Calculated properties

Compound  Space group  System  Theory  Mean density of states in a window of roughly ±0.2 eV centred on EF [states/eV per atom]  Strain energy per atom [meV/atom]  Mean in-plane stress σ∥ (positive = tensile) [GPa]
Sn5Ge3  P-43m  ε_biax = -1.2% in the (001) plane  DFT (PBEsol)  0.061  2.233  -0.952